Computed values

* half-Heusler ScAuSn [F-43m], holes: r2SCAN + SOC (remark: The undoped crystal's own electrons and holes change the coefficient by 10 μV/K or more up to 10¹⁹ per cm³ at 300 K, up to 10²⁰ at 600 K and up to 10²⁰ at 900 K, and the second set's often at heavier doping and lower temperature too. Those values, of which some even have their sign reversed, hang on the gap, and on giving electrons and holes the same relaxation time. r2SCAN usually makes a gap too narrow. HSE06 gives these bands a gap of 0.17 eV) highest power factor over relaxation time (with a coefficient of at least 100 microvolt per K, 900 K) 32 ×10¹⁰ W/(m K² s)
* Li3AlF6 [Pna21]: DFT (r2SCAN) highest polar longitudinal frequency 737 cm-1